Crystal  Space group  Case  Method  Result
rock-salt InP  Fm3̄m, no. 225  -  DFT (PBEsol)  near-Fermi-level density of states (DOS, window half-width ≈ 0.4 eV) 0.483 states/eV per atom
gamma′-Co₄N  -  substitutional Cd on the Co site (Cd_Co) (14-fold site), Cd doping level: 6.25%  DFT (PBEsol)  near-Fermi-level density of states (DOS, window half-width ≈ 0.4 eV) 1.171 states/eV per atom; spin polarization near the Fermi level -71.65 %; cell spin magnetic moment 22.26 Bohr magnetons; highest spin moment of any atom 1.840 Bohr magnetons
CsB₂TaO₆  Pmn2₁, no. 31  substitutional Hf on the Ta site (Hf_Ta), 1 of 4 replaced  BEEF-vdW  cell spin magnetic moment 1 Bohr magnetons; highest spin moment of any atom 0.583 Bohr magnetons
Fe₂CoSn  F4̄3m, no. 216  -  PBEsol+DMFT  largest lasting magnetic moment of any d shell in the paramagnetic regime 2.524 Bohr magnetons; instantaneous d-shell moment (maximum over sites) 2.730 Bohr magnetons
Sc2CoSiGe  C2/m  Hf substituting for Sc (6-fold site), 1 in 12  DFT (PBEsol)  substitutional energy 0.27 eV
TaNb2Mo4W4  C2/m  -  MACE-MPA-0 (machine-learned potential)  formation energy per atom -0.09 eV/atom
RuPt₄Pd₃  I4/mmm, no. 139  (100) slab, 9.7-Å-thick slab  DFT (PBEsol)  γ_surf 2.32 J/m²
Nb₂WCrC₂  P4mm, no. 99  neutral Cr-site vacancy (V_Cr), 24-atom simulation cell, with respect to the elemental phases  DFT (PBEsol)  formation energy 2.69 eV